Computed values

| Crystal | Space group | Theory | net magnetic moment μ [μB/atom] |
|---|---|---|---|
| LuSc3Se4 | Pm-3m | r²SCANh | 0.00 |